Simulation summary

monoclinic KHS<sub>2</sub>O<sub>7</sub> [P2<sub>1</sub>/c, No. 14]; r²SCAN; bulk over shear modulus: 1.96; longitudinal sound speed: 3.44 km/s; transverse sound speed: 1.89 km/s; mean sound speed: 2.11 km/s; Debye temperature: 263 K; minimum lattice thermal conductivity: 0.70 W/(m K)